Simulation summary

Within PET-OMat-S (machine-learned potential), Au₂PTe₃I₂ (#6) (remark: doubtful: the cell and its end members may not have kept one structure) is found to have a ΔE_mix vs. Pmma AuTe₂I and Pmma AuP₂I of 11.42 meV per atom.